First-principles data

| Crystal | Symmetry | Functional | Result |
|---|---|---|---|
| DyAgSn | P63mc | r2SCAN | ε2^inter(0.5 eV) 3.4; ε2^inter(0.75 eV) 4.6; ε2^inter(1 eV) 20; ε2^inter(1.25 eV) 15; ε2^inter(1.5 eV) 15; ε2^inter(2 eV) 33 |
| TaRh₂Cu | Fm3̄m | r2SCAN | ε2^inter(0.5 eV) 37; ε2^inter(0.75 eV) 44; ε2^inter(1 eV) 49; ε2^inter(1.25 eV) 44; ε2^inter(1.5 eV) 36; ε2^inter(2 eV) 12 |
| La₂Au₂Bi | P4/mbm | r2SCAN+rVV10 | ε2^inter(0.5 eV) 42; ε2^inter(0.75 eV) 44; ε2^inter(1 eV) 39; ε2^inter(1.25 eV) 30; ε2^inter(1.5 eV) 27; ε2^inter(2 eV) 17 |
| CaY₂Ni₄Al₂ | C2/m | r2SCAN | ε2^inter(0.5 eV) 89; ε2^inter(0.75 eV) 49; ε2^inter(1 eV) 35; ε2^inter(1.25 eV) 23; ε2^inter(1.5 eV) 17; ε2^inter(2 eV) 15 |
| Li₄Ba₃Bi₄ | Immm | r2SCAN+rVV10 | ε2^inter(3 eV) 16; ε2^inter(5 eV) 6.5 |
| Au₅Bi | Cmmm | r2SCAN | ε2^inter(3 eV) 9.5; ε2^inter(5 eV) 5.9 |
| CrRuGa | I4mm | r2SCAN | ε2^inter(0.5 eV) 25; ε2^inter(0.75 eV) 18; ε2^inter(1 eV) 25; ε2^inter(1.25 eV) 22; ε2^inter(1.5 eV) 24; ε2^inter(2 eV) 30 |
| YBC | C2/m | r2SCAN | ε2^inter(0.5 eV) 13; ε2^inter(0.75 eV) 12; ε2^inter(1 eV) 11; ε2^inter(1.25 eV) 12; ε2^inter(1.5 eV) 11; ε2^inter(2 eV) 8.1 |
| CaYPd | I4mm | r2SCAN | ε2^inter(0.5 eV) 47; ε2^inter(0.75 eV) 22; ε2^inter(1 eV) 21; ε2^inter(1.25 eV) 28; ε2^inter(1.5 eV) 18; ε2^inter(2 eV) 7.9 |
| Pd₆CuAg₂ | Fmmm | r2SCAN | ε2^inter(3 eV) 9.5; ε2^inter(5 eV) 5.1 |
| Hf₃NiRh₂Ga₂Al | Amm2 | r2SCAN | ε2^inter(0.5 eV) 27; ε2^inter(0.75 eV) 17; ε2^inter(1 eV) 18; ε2^inter(1.25 eV) 33; ε2^inter(1.5 eV) 31; ε2^inter(2 eV) 22 |
| Sr₃Ag₄Sb₄ | Immm | r2SCAN+rVV10 | ε2^inter(3 eV) 19; ε2^inter(5 eV) 5.4 |
| Pr₃Zn₁₁ | Immm | r2SCAN | ε2^inter(0.5 eV) 79; ε2^inter(0.75 eV) 51; ε2^inter(1 eV) 44; ε2^inter(1.25 eV) 35; ε2^inter(1.5 eV) 31; ε2^inter(2 eV) 22 |
| ScTi₂Ni₂ | P4/mbm | r2SCAN | ε2^inter(0.5 eV) 76; ε2^inter(0.75 eV) 56; ε2^inter(1 eV) 47; ε2^inter(1.25 eV) 41; ε2^inter(1.5 eV) 30; ε2^inter(2 eV) 17 |
| Y₂RhCu | Fm3̄m | r2SCAN | ε2^inter(0.5 eV) 70; ε2^inter(0.75 eV) 23; ε2^inter(1 eV) 13; ε2^inter(1.25 eV) 15; ε2^inter(1.5 eV) 9.6; ε2^inter(2 eV) 8.1 |
| Pd₂AgAu | R3m | r2SCAN | ε2^inter(3 eV) 8.9; ε2^inter(5 eV) 4.5 |